Calculations on a neutral Se vacancy (site 2 of 3) in Pb4Sn3S4Se3 in Cm (periodic cell with 42 atoms) with hybrid DFT (HSE06) yield an average outward movement of the atoms coordinating the defect site of -0.177 Å and a largest displacement of a host atom of 0.458 Å.

Calculations on neutral antisite vanadium on the Al sublattice in Heusler V3Al (periodic cell with 32 atoms) with DFT (r2SCAN) yield an average outward movement of the atoms coordinating the defect site of -0.098 Å and a largest displacement of a host atom of 0.098 Å.

With DFT (PBEsol), we obtain for a neutral Mo vacancy (site 3 of 3) in TiMo3C2N2 in P3m1 (periodic cell with 32 atoms) an average outward movement of the atoms coordinating the defect site of 0.048 Å and a largest displacement of a host atom of 0.147 Å.

With DFT (r2SCAN), we obtain for a neutral Mn-on-Sb antisite in Mn2CoSb in F-43m (32-atom cell) (remark: doubtful: the cell may not be fully relaxed) an average outward movement of the atoms coordinating the defect site of -0.091 Å and a largest displacement of a host atom of 0.127 Å.

With DFT (PBEsol), we obtain for neutral antisite Sn on the Si sublattice (site 3 of 13) in ordered Sn0.1875Si0.8125 in Cm (periodic cell with 48 atoms) an average outward movement of the atoms coordinating the defect site of 0.171 Å and a largest displacement of a host atom of 0.203 Å.

With DFT (r2SCAN), we obtain for a neutral Sc vacancy (13-fold site) in Sc3Ru2Au intermetallic in P4/mmm (periodic cell with 24 atoms) an average outward movement of the atoms coordinating the defect site of -0.038 Å and a largest displacement of a host atom of 0.148 Å.

Calculations on neutral antisite As on the P sublattice (site 4 of 5) in In6GaP5As2 in Cm (periodic cell with 42 atoms) with DFT (r2SCAN) yield an average outward movement of the atoms coordinating the defect site of 0.060 Å and a largest displacement of a host atom of 0.061 Å.

Calculations on a neutral Ag vacancy (16-fold site) in SrAg5 in F-43m (24-atom cell) with DFT (r2SCAN) yield an average outward movement of the atoms coordinating the defect site of 0.015 Å and a largest displacement of a host atom of 0.076 Å.

With DFT (r2SCAN), we obtain for a neutral Mg vacancy in MgTiNi4 in F-43m (24-atom cell) an average outward movement of the atoms coordinating the defect site of -0.056 Å and a largest displacement of a host atom of 0.240 Å.

With DFT (r2SCAN), we obtain for a neutral Ca vacancy (5-fold site) in Ca5TaN4F2 in Amm2 (36-atom cell) an average outward movement of the atoms coordinating the defect site of 0.089 Å and a largest displacement of a host atom of 1.618 Å.

With DFT (r2SCAN), we obtain for a neutral Pd vacancy (site 5 of 5) in HfPd14Ag intermetallic in P4/mmm (periodic cell with 32 atoms) an average outward movement of the atoms coordinating the defect site of -0.043 Å and a largest displacement of a host atom of 0.075 Å.

Calculations on neutral antisite Ge on the Ga sublattice in rhodium gallium germanide (Rh5Ga2Ge) in Pbam (periodic cell with 32 atoms) with DFT (r2SCAN) yield an average outward movement of the atoms coordinating the defect site of -0.013 Å and a largest displacement of a host atom of 0.052 Å.

Calculations on a neutral Rh-on-Mn antisite in MnRh5Cu2 in I4/mmm (32-atom cell) with DFT (r2SCAN) yield an average outward movement of the atoms coordinating the defect site of 0.000 Å and a largest displacement of a host atom of 0.014 Å.

With DFT (r2SCAN), we obtain for a neutral Ge vacancy in SnSi3C2Ge2 in C2 (periodic cell with 32 atoms) an average outward movement of the atoms coordinating the defect site of -0.019 Å and a largest displacement of a host atom of 0.533 Å.

With DFT (r2SCAN), we obtain for a neutral N vacancy (site 1 of 2) in Al5N4As in Cm (periodic cell with 30 atoms) an average outward movement of the atoms coordinating the defect site of 0.001 Å and a largest displacement of a host atom of 0.337 Å.

With DFT (r2SCAN), we obtain for neutral antisite Ag on the Zr sublattice in Zr2AgAl2 intermetallic in P4/mbm (periodic cell with 40 atoms) an average outward movement of the atoms coordinating the defect site of -0.011 Å and a largest displacement of a host atom of 0.123 Å.

Calculations on a neutral Sn vacancy (next to 5 Se and 1 Te) in Sn2Ge3Se4Te in Cm (periodic cell with 30 atoms) with DFT (PBEsol) yield an average outward movement of the atoms coordinating the defect site of 0.001 Å and a largest displacement of a host atom of 0.209 Å.

With DFT (r2SCAN), we obtain for neutral antisite Pd on the Ca sublattice in CaPd2GeSi in P4/nmm (periodic cell with 30 atoms) an average outward movement of the atoms coordinating the defect site of -0.028 Å and a largest displacement of a host atom of 0.281 Å.

With DFT (PBEsol), we obtain for a neutral Zn vacancy (next to 2 Ag, 2 Hf and 7 Zn) in HfAgZn14 intermetallic in Amm2 (periodic cell with 32 atoms) an average outward movement of the atoms coordinating the defect site of -0.075 Å and a largest displacement of a host atom of 0.447 Å.

Calculations on a neutral Pu vacancy in PuRh3 intermetallic in Pm-3m (periodic cell with 32 atoms) with DFT (PBEsol) yield an average outward movement of the atoms coordinating the defect site of -0.070 Å and a largest displacement of a host atom of 0.070 Å.

Calculations on a neutral Au vacancy (site 1 of 3) in Ba2Au4Zn3Ga intermetallic in P-4m2 (periodic cell with 30 atoms) with DFT (r2SCAN) yield an average outward movement of the atoms coordinating the defect site of 0.030 Å and a largest displacement of a host atom of 0.106 Å.

Calculations on a neutral La vacancy in lanthanum hafnium phosphide (LaHfP2) in R-3m (periodic cell with 28 atoms) with DFT (r2SCAN) yield an average outward movement of the atoms coordinating the defect site of -0.012 Å and a largest displacement of a host atom of 0.069 Å.

With r2SCAN+D3(BJ), we obtain for neutral antisite Hf on the Ti sublattice in HfTiS2Se2 in C2/m (periodic cell with 36 atoms) an average outward movement of the atoms coordinating the defect site of 0.077 Å and a largest displacement of a host atom of 0.084 Å.

Calculations on a neutral Hf vacancy in ordered Hf0.5Zr0.5Ge in R-3m (periodic cell with 52 atoms) with DFT (r2SCAN) yield an average outward movement of the atoms coordinating the defect site of -0.093 Å and a largest displacement of a host atom of 0.094 Å.

Calculations on neutral antisite Co on the Cu sublattice in ScCoCuSn intermetallic in F-43m (periodic cell with 32 atoms) with DFT (r2SCAN) yield an average outward movement of the atoms coordinating the defect site of -0.032 Å and a largest displacement of a host atom of 0.034 Å.

With r2SCAN+rVV10, we obtain for neutral antisite Se on the Te sublattice (site 3 of 6) in Mo4SSeTe6 in Cm (periodic cell with 24 atoms) an average outward movement of the atoms coordinating the defect site of -0.040 Å and a largest displacement of a host atom of 0.042 Å.

Calculations on neutral antisite S on the Ge sublattice in CuCrGeS4 in C2/m (periodic cell with 28 atoms) with DFT (r2SCAN) yield an average outward movement of the atoms coordinating the defect site of 0.013 Å and a largest displacement of a host atom of 0.021 Å.

With DFT (r2SCAN), we obtain for a neutral Sc vacancy (site 1 of 6) in magnesium scandium nitride (MgSc3N) in P1 (periodic cell with 30 atoms) an average outward movement of the atoms coordinating the defect site of 0.146 Å and a largest displacement of a host atom of 0.170 Å.

Calculations on neutral antisite Si on the Ga sublattice (4-fold site) in lanthanum platinum gallium silicide (La2Pt4Ga3Si) in P-4m2 (periodic cell with 30 atoms) with DFT (r2SCAN) yield an average outward movement of the atoms coordinating the defect site of -0.077 Å and a largest displacement of a host atom of 0.077 Å.

Calculations on neutral antisite Ge on the Nb sublattice in niobium platinum germanide (NbPtGe) in P-6m2 (periodic cell with 36 atoms) with DFT (r2SCAN) yield an average outward movement of the atoms coordinating the defect site of 0.027 Å and a largest displacement of a host atom of 0.199 Å.

Calculations on neutral antisite Zn on the Mg sublattice in MgZn3SeTe3 in Pmm2 (periodic cell with 32 atoms) with hybrid DFT (HSE06) yield an average outward movement of the atoms coordinating the defect site of -0.086 Å and a largest displacement of a host atom of 0.103 Å.

Calculations on a neutral Ir vacancy in Ta2IrAl3 in P63/mmc (36-atom cell) with DFT (r2SCAN) yield an average outward movement of the atoms coordinating the defect site of -0.121 Å and a largest displacement of a host atom of 0.147 Å.